revTPSS run on CoPtSi (P63/mmc) finished: average DOS within approximately ±0.2 eV of the Fermi level = 0.563 states/eV per atom
RPA@PBEsol run on tetragonal PbAlFe (I4mm) (remark: doubtful: it includes the strain energy of another functional's geometry) finished: formation energy = 0.27 eV per atom
GGA-PBEsol run on tetragonal Pd2Co (I4/mmm) finished: magnetization M = 0.88 Bohr magnetons per atom
HSE06 hybrid DFT run on TaNbInGe (P-3m1) (remark: doubtful: it relaxed to a cell whose proportions differ from the given one's by over 8%) finished: mean atomic volume = 19.4 Å³ per atom